- Ti6IrBi (Pm-3): PBEsol+DMFT maximum long-time d-shell magnetic moment in the paramagnetic phase 0.182 Bohr magnetons, largest instantaneous d-shell magnetic moment 1.662 Bohr magnetons, quasiparticle mass enhancement 1.204
- Ti₂Mn₂Pt₂AlGe (P-4m2, tetragonal): PBEsol+DMFT maximum long-time d-shell magnetic moment in the paramagnetic phase 0.640 Bohr magnetons, largest instantaneous d-shell magnetic moment 1.950 Bohr magnetons, quasiparticle mass enhancement 1.734
- Hf4Mn2Fe3Co3 (P-1): PBEsol+DMFT maximum long-time d-shell magnetic moment in the paramagnetic phase 1.225 Bohr magnetons, largest instantaneous d-shell magnetic moment 2.325 Bohr magnetons, quasiparticle mass enhancement 1.853
- MgV₂O₄ (I4₁/amd, tetragonal), under 5 GPa: PBEsol+DMFT maximum long-time d-shell magnetic moment in the paramagnetic phase 1.880 Bohr magnetons, largest instantaneous d-shell magnetic moment 2.131 Bohr magnetons